Simulation summary

At the harmonic transition-state theory on r2SCAN+rVV10//rev-vdW-DF2 level, the carbon-depositing step CNH2* → NH2* + C* on the (111) face of rhodium (remark: the same calculation in rev-vdW-DF2 missed its lab check on barriers; the slab's lower magnetic state isn't used) shows a log10 of the forward rate constant in s⁻¹ (200 °C) of -6.1, a log10 of the forward rate constant in s⁻¹ (300 °C) of -2.9, a log10 of the forward rate constant in s⁻¹ (400 °C) of -0.7 and a log10 of the backward rate constant in s⁻¹ (300 °C, per site at unit coverages) of -0.4.
According to harmonic transition-state theory on r2SCAN+rVV10//rev-vdW-DF2, the formation of MoI* and NH2* from Mo(NH2)I* on the Mo/N-terminated (001) facet of β-phase Mo2N (remark: the same calculation in rev-vdW-DF2 missed its lab check on barriers; the program warned about an electronic state) has a log10 of the forward rate constant in s⁻¹ (200 °C) of 1.0, a log10 of the forward rate constant in s⁻¹ (300 °C) of 3.1 and a log10 of the forward rate constant in s⁻¹ (400 °C) of 4.6.
According to harmonic transition-state theory on optB88-vdW//rev-vdW-DF2, the surface reaction RuCl2(CO)3* + Si* ⟶ RuCl(CO)3* + SiCl* on the Ru(0001) slab (remark: the same calculation in rev-vdW-DF2 missed its lab check on barriers; only an estimate, as no saddle converged; further bonds break past the saddle) has a log10 of the forward rate constant in s⁻¹ (200 °C, per site at unit coverages) of 5.6, a log10 of the forward rate constant in s⁻¹ (300 °C, per site at unit coverages) of 6.7, a log10 of the forward rate constant in s⁻¹ (400 °C, per site at unit coverages) of 7.5 and a log10 of the backward rate constant in s⁻¹ (300 °C, per site at unit coverages) of 3.4.
At the harmonic transition-state theory on rev-vdW-DF2 level, the elementary step MoO2I2* + H* ⟶ MoO2I* + HI* on H-precovered Mo(110) at 10.7 H per nm² (simulation cell of 1.12 nm² in the surface plane) (remark: this method missed its lab check on clean surfaces' barriers; it may split as it lands; only an estimate, as no saddle converged; may be too fast, as any rise to the separated fragments isn't counted) shows a log10 of the forward rate constant in s⁻¹ (200 °C, per site at unit coverages) of -11.7, a log10 of the forward rate constant in s⁻¹ (300 °C, per site at unit coverages) of -7.3 and a log10 of the forward rate constant in s⁻¹ (400 °C, per site at unit coverages) of -4.2.